Simulation summary

compound & space group & system & method & result \\
\hline
Co3 Ge1 Ir1 Si3 & R3 & point defect Va_Ir×, 32-atom cell, from the pure elements & PBE & defect formation energy 1.44 eV \\
N2 Nb1 Ti1 & I4₁/amd & (001) facet, 6.4 Å film & PET-OMat-S (machine-learned potential) & surface energy 0.85 J/m2 \\
TiS2 & - & Al substituting for Ti in a sheet, 8.33% Al & PBEsol & density of states within about 0.4 eV of the Fermi level 0.147 states/eV per atom \\
Ta2NbN3 & P-6 & - & PET-OMat-S (machine-learned potential) & shear modulus (Hill average) 174.6 GPa; Young's modulus (Hill average) 438.4 GPa; elastic constant C11 501.8 GPa; elastic constant C12 214.4 GPa; elastic constant C13 160.2 GPa; elastic constant C33 622.6 GPa \\